C8H5F6NO4S2 [Fdd2] | r2SCAN+rVV10 | mean atoms-in-molecules (AIM) basin volume for C 8.8 Å³ | mean atoms-in-molecules (AIM) basin volume for H 6.2 Å³ | mean atoms-in-molecules (AIM) basin volume for O 18.1 Å³ | mean atoms-in-molecules (AIM) basin volume for N 11.4 Å³ | mean atoms-in-molecules (AIM) basin volume for S 5.7 Å³ | mean atoms-in-molecules (AIM) basin volume for F 14.8 Å³
KTa$_3$O$_6$(TeO$_3$)$_2$ [No. 57] | DFT-r2SCAN | mean atoms-in-molecules (AIM) basin volume for K 20.1 Å³ | mean atoms-in-molecules (AIM) basin volume for Ta 9.1 Å³ | mean atoms-in-molecules (AIM) basin volume for Te 17.8 Å³ | mean atoms-in-molecules (AIM) basin volume for O 14.7 Å³
yttrium pentaphosphate [No. 15] | DFT-r2SCAN | mean atoms-in-molecules (AIM) basin volume for Y 11.9 Å³ | mean atoms-in-molecules (AIM) basin volume for P 2.9 Å³ | mean atoms-in-molecules (AIM) basin volume for O 16.3 Å³
Ba2CuGa2 [C2/m] | DFT-r2SCAN | mean atoms-in-molecules (AIM) basin volume for Ba 30.0 Å³ | mean atoms-in-molecules (AIM) basin volume for Cu 21.8 Å³ | mean atoms-in-molecules (AIM) basin volume for Ga 29.4 Å³
WTe$_3$O$_{12}$ [No. 2] | DFT-r2SCAN | mean atoms-in-molecules (AIM) basin volume for W 8.5 Å³ | mean atoms-in-molecules (AIM) basin volume for Te 8.2 Å³ | mean atoms-in-molecules (AIM) basin volume for O 13.0 Å³
LaMg$_9$Ag$_2$ [No. 141] | DFT-r2SCAN | mean atoms-in-molecules (AIM) basin volume for La 30.4 Å³ | mean atoms-in-molecules (AIM) basin volume for Mg 12.8 Å³ | mean atoms-in-molecules (AIM) basin volume for Ag 56.0 Å³
Li$_4$InTaO$_6$ [No. 5] | DFT-r2SCAN | mean atoms-in-molecules (AIM) basin volume for Li 3.1 Å³ | mean atoms-in-molecules (AIM) basin volume for In 11.1 Å³ | mean atoms-in-molecules (AIM) basin volume for Ta 8.8 Å³ | mean atoms-in-molecules (AIM) basin volume for O 14.5 Å³
C12H20CuN12Na2O18 [P-1] | r2SCAN+rVV10 | mean atoms-in-molecules (AIM) basin volume for Na 8.5 Å³ | mean atoms-in-molecules (AIM) basin volume for Cu 11.5 Å³ | mean atoms-in-molecules (AIM) basin volume for C 3.8 Å³ | mean atoms-in-molecules (AIM) basin volume for O 17.7 Å³ | mean atoms-in-molecules (AIM) basin volume for N 12.7 Å³ | mean atoms-in-molecules (AIM) basin volume for H 2.0 Å³
Sr$_3$GaN$_3$ [No. 62] | DFT-r2SCAN | mean atoms-in-molecules (AIM) basin volume for Sr 17.8 Å³ | mean atoms-in-molecules (AIM) basin volume for Ga 11.3 Å³ | mean atoms-in-molecules (AIM) basin volume for N 18.4 Å³
Ba$_3$RhAu [No. 11] | DFT-r2SCAN | mean atoms-in-molecules (AIM) basin volume for Ba 35.4 Å³ | mean atoms-in-molecules (AIM) basin volume for Rh 38.3 Å³ | mean atoms-in-molecules (AIM) basin volume for Au 47.7 Å³
Y$_2$Sc$_2$BiSb [No. 107] | r2SCAN+rVV10 | mean atoms-in-molecules (AIM) basin volume for Y 19.1 Å³ | mean atoms-in-molecules (AIM) basin volume for Sc 17.5 Å³ | mean atoms-in-molecules (AIM) basin volume for Bi 42.8 Å³ | mean atoms-in-molecules (AIM) basin volume for Sb 41.5 Å³
Cd(SeH)Br [C2/m] | r2SCAN+rVV10 | mean atoms-in-molecules (AIM) basin volume for Cd 21.4 Å³ | mean atoms-in-molecules (AIM) basin volume for H 7.7 Å³ | mean atoms-in-molecules (AIM) basin volume for Se 33.8 Å³ | mean atoms-in-molecules (AIM) basin volume for Br 38.8 Å³
dicobalt phosphide [No. 6] | DFT-r2SCAN | mean atoms-in-molecules (AIM) basin volume for Co 9.6 Å³ | mean atoms-in-molecules (AIM) basin volume for P 12.5 Å³
HfTi$_2$Fe$_3$ [No. 123] | DFT-r2SCAN | mean atoms-in-molecules (AIM) basin volume for Hf 13.1 Å³ | mean atoms-in-molecules (AIM) basin volume for Ti 9.7 Å³ | mean atoms-in-molecules (AIM) basin volume for Fe 16.4 Å³
CeNi$_4$Al [No. 65] | DFT-r2SCAN | mean atoms-in-molecules (AIM) basin volume for Ce 18.6 Å³ | mean atoms-in-molecules (AIM) basin volume for Ni 14.7 Å³ | mean atoms-in-molecules (AIM) basin volume for Al 7.1 Å³
V$_{12}$Ge$_3$As [No. 47] | DFT-r2SCAN | mean atoms-in-molecules (AIM) basin volume for V 11.6 Å³ | mean atoms-in-molecules (AIM) basin volume for Ge 18.1 Å³ | mean atoms-in-molecules (AIM) basin volume for As 18.6 Å³
Ba$_3$Sr$_2$Au$_2$ [No. 12] | DFT-r2SCAN | mean atoms-in-molecules (AIM) basin volume for Ba 39.7 Å³ | mean atoms-in-molecules (AIM) basin volume for Sr 42.6 Å³ | mean atoms-in-molecules (AIM) basin volume for Au 52.0 Å³
LiNb$_6$Cl$_{19}$ [No. 51] | r2SCAN+rVV10 | mean atoms-in-molecules (AIM) basin volume for Li 3.4 Å³ | mean atoms-in-molecules (AIM) basin volume for Nb 12.7 Å³ | mean atoms-in-molecules (AIM) basin volume for Cl 26.8 Å³
Nb$_3$SI$_3$Br$_3$Cl [No. 156] | r2SCAN+rVV10 | mean atoms-in-molecules (AIM) basin volume for Nb 14.4 Å³ | mean atoms-in-molecules (AIM) basin volume for S 25.1 Å³ | mean atoms-in-molecules (AIM) basin volume for I 37.5 Å³ | mean atoms-in-molecules (AIM) basin volume for Br 31.3 Å³ | mean atoms-in-molecules (AIM) basin volume for Cl 27.9 Å³
Gd$_2$TeSe$_2$ [No. 71] | r2SCAN+rVV10 | mean atoms-in-molecules (AIM) basin volume for Gd 17.9 Å³ | mean atoms-in-molecules (AIM) basin volume for Te 51.1 Å³ | mean atoms-in-molecules (AIM) basin volume for Se 37.6 Å³
La5Ru2Bi [I4/mcm] | DFT-r2SCAN | mean atoms-in-molecules (AIM) basin volume for La 27.2 Å³ | mean atoms-in-molecules (AIM) basin volume for Ru 30.4 Å³ | mean atoms-in-molecules (AIM) basin volume for Bi 45.6 Å³
Cs2BO2(OH) [Pnma] | DFT-r2SCAN | mean atoms-in-molecules (AIM) basin volume for Cs 34.8 Å³ | mean atoms-in-molecules (AIM) basin volume for H 1.6 Å³ | mean atoms-in-molecules (AIM) basin volume for B 1.9 Å³ | mean atoms-in-molecules (AIM) basin volume for O 18.2 Å³
AgAl$_2$ [No. 164] | DFT-r2SCAN | mean atoms-in-molecules (AIM) basin volume for Ag 20.3 Å³ | mean atoms-in-molecules (AIM) basin volume for Al 14.4 Å³
Cs$_2$LiCl$_3$ [No. 15] | r2SCAN+rVV10 | mean atoms-in-molecules (AIM) basin volume for Cs 38.5 Å³ | mean atoms-in-molecules (AIM) basin volume for Li 3.6 Å³ | mean atoms-in-molecules (AIM) basin volume for Cl 37.4 Å³